r²SCAN+rVV10 run on InP2S6 in R3 finished: second-order elastic constant C11 = 66.3 GPa, second-order elastic constant C12 = 27.7 GPa, second-order elastic constant C13 = 4.7 GPa, second-order elastic constant C33 = 29.8 GPa, second-order elastic constant C44 = 6.4 GPa, second-order elastic constant C14 = -0.6 GPa
r2SCAN run on CaPt2In3 in Pn-3m finished: reflectivity for light of wavelength 450 nm = 49 %, reflectivity for light of wavelength 550 nm = 68 %, reflectivity for light of wavelength 633 nm = 72 %, reflectivity for light of wavelength 650 nm = 73 %
r2SCAN run on La2Pt3P in Fmmm finished: La 5d partial density of states at the Fermi level per eV per La atom = 0.42, La 4f partial density of states at the Fermi level per eV per La atom = 0.048, Pt 5d partial density of states at the Fermi level per eV per Pt atom = 0.27, P 3p partial density of states at the Fermi level per eV per P atom = 0.25
r2SCAN run on Sr2Ca2Pt3 in R-3m finished: Sr-site Vzz = -2.97 ×10²¹ V/m², Sr-site field-gradient asymmetry parameter = 0.00, magnitude of CQ(Sr) = 21.9 MHz, highest Sr NQR frequency = 3.65 MHz, Ca-site Vzz = 1.80 ×10²¹ V/m², Ca-site field-gradient asymmetry parameter = 0.00